Calculations on In1 N3 Sc2 (C2/m, monoclinic) with DFT-r2SCAN yield a ΔEf of -1.41 eV atom⁻¹.

With DFT-r2SCAN, we obtain for MnNbPt2 (P4/mmm) a ΔEf of -0.63 eV atom⁻¹.

With MACE-MPA-0 (machine-learned potential), we obtain for Cr3 Rb3 S4 Se2 (P1, triclinic) a ΔEf of -0.84 eV atom⁻¹.

Calculations on Al1 Cu1 Ir1 Zn1 (I-4m2, tetragonal) with DFT-HSE06 yield a ΔEf of -0.47 eV atom⁻¹.

With DFT-HSE06, we obtain for Ba1 La3 (P4/mmm, tetragonal) (remark: doubtful: it includes the strain energy of another functional's geometry) a ΔEf of 0.10 eV atom⁻¹.

With MS2, we obtain for Ga1 H5 K2 (P4/mmm, tetragonal) a ΔEf of -0.17 eV atom⁻¹.

With DFT-r2SCAN, we obtain for N2 Pt1 Y2 (I4/mmm, tetragonal) a ΔEf of -1.64 eV atom⁻¹.

With DFT-r2SCAN, we obtain for I1 K2 Na1 O1 (P4/mmm, tetragonal) a ΔEf of -1.48 eV atom⁻¹.

With PET-OMat-S (machine-learned potential), we obtain for Ca1 S4 Sn2 Sr1 (P2/m, monoclinic) a ΔEf of -1.24 eV atom⁻¹.

With PET-OMat-S (machine-learned potential), we obtain for Cu1 Ir1 (I41/amd, tetragonal) a ΔEf of 0.14 eV atom⁻¹.

Calculations on Cr1 Li3 Mo2 O6 (C2/m, monoclinic) with optB86b-vdW (remark: not the ground state; doubtful: it includes the strain energy of another functional's geometry) yield a ΔEf of -2.08 eV atom⁻¹.

With SCAN, we obtain for Ba1 Ge1 Pt1 Sr1 (R3m, rhombohedral) a ΔEf of -0.86 eV atom⁻¹.

Calculations on Ge1 In1 N2 V4 (P-6m2, hexagonal) with optB86b-vdW yield a ΔEf of -0.78 eV atom⁻¹.

Calculations on Al6 As4 Ga1 P3 (R3m, rhombohedral) with r²SCAN+SOC yield a ΔEf of -0.65 eV atom⁻¹.

Calculations on S7 Se1 Sn4 (R3m, rhombohedral) with DFT (LDA) (remark: doubtful: it includes the strain energy of another functional's geometry) yield a ΔEf of -0.48 eV atom⁻¹.

With DFT-r2SCAN, we obtain for Pb3 Si2 Sn5 (Cm, monoclinic) a ΔEf of 0.18 eV atom⁻¹.

In the lab, Al1 O3 Y1 (perovskite, Pnma) shows a formation enthalpy of -3.7589 eV/atom (298 K). With DFT-HSE06, we obtain for Al1 O3 Y1 (Imma, orthorhombic) a ΔEf of -3.45 eV atom⁻¹.

Calculations on Hf2ZrSiO8 (I-4) with DFT-PBEsol yield a ΔEf of -3.35 eV atom⁻¹.

With DFT-r2SCAN, we obtain for Ba2 Ge1 N4 Si1 (I-4, tetragonal) a ΔEf of -0.93 eV atom⁻¹.

Calculations on Al1 In3 Sc2 Se6 (Cm, monoclinic) with optB86b-vdW (remark: doubtful: it includes the strain energy of another functional's geometry) yield a ΔEf of -1.01 eV atom⁻¹.

Calculations on Ag1 Ir2 La2 (Immm, orthorhombic) with DFT-r2SCAN yield a ΔEf of -0.60 eV atom⁻¹.

With MACE-MPA-0 (machine-learned potential), we obtain for Ge2 In1 O7 Y1 (C2, monoclinic) a ΔEf of -2.28 eV atom⁻¹.

With DFT-r2SCAN, we obtain for Al5 Co1 Y1 (P4/mmm, tetragonal) a ΔEf of -0.47 eV atom⁻¹.

Calculations on Bi1 In1 O3 (R3c, rhombohedral) with LAK (remark: doubtful: it includes the strain energy of another functional's geometry) yield a ΔEf of -1.65 eV atom⁻¹.

Calculations on Cd3 Hg1 Mg1 Te5 (R3m, rhombohedral) with DFT-PBEsol yield a ΔEf of -0.42 eV atom⁻¹.

With PET-OMat-S (machine-learned potential), we obtain for Fe2 Nb5 Ta1 (I4/mmm, tetragonal) a ΔEf of 0.01 eV atom⁻¹.

Calculations on Ag1 Bi1 Pb1 (P63mc, hexagonal) with DFT-HSE06 yield a ΔEf of 0.03 eV atom⁻¹.

With TPSS, we obtain for TaS (P63/mmc) a ΔEf of -0.70 eV atom⁻¹.

With LAK, we obtain for Ba1 Se1 Sn1 Te1 (Pmm2, orthorhombic) (remark: doubtful: it includes the strain energy of another functional's geometry) a ΔEf of -1.16 eV atom⁻¹.

With RPA@r²SCAN, we obtain for Zr2Ti3Al (R-3m) a ΔEf of -0.08 eV atom⁻¹.

Calculations on Ti2CN (Pmmn) with r²SCAN+SOC yield a ΔEf of -1.54 eV atom⁻¹.

Calculations on Al5 N4 (R-3m, rhombohedral) with r²SCAN+D3(BJ) yield a ΔEf of -1.23 eV atom⁻¹.